First-principles data

When BaAg2P4 [Fddd] is calculated with r2SCAN meta-GGA, the CIELAB lightness is 67, the CIE a* is -1, the yellowness (b*) is -6 and the C*ab is 6.
When V4ZnC2Sb [P-6m2] is calculated with r2SCAN meta-GGA, the DOS(EF) (with SOC) is 0.47 per eV per atom.
When Y4Rh2Pd [R-3m] is calculated with r2SCAN meta-GGA (remark: metallic, and in good metals electrons carry most of the heat), the B/G ratio is 2.69, the longitudinal elastic wave velocity (vl) is 4.36 km/s, the S-wave velocity VS is 2.18 km/s, the average sound speed v_avg is 2.44 km/s, the characteristic Debye temperature Θ is 256 K and the κ_min is 0.60 W m⁻¹ K⁻¹.
When MgFeCl5 [C2/c] is calculated with r2SCAN+U+rVV10, the E(VB) − E(VB−1) in the spin channel of the valence-band maximum is 0.00 eV.